Compound; Method; Remark; Place-exchange energy with a surface atom [eV]
isolated W adatom on Cu(100) with 25% In in the top layer; r2SCAN+rVV10; "the adatom is metastable, as it's lower once it enters or rearranges the surface; functionals disagree on its spin; the added element's arrangement is assumed"; -1.683
isolated W adatom on Ru(0001) with 25% In in the top layer; GGA-PBEsol; the added element's arrangement is assumed; -1.751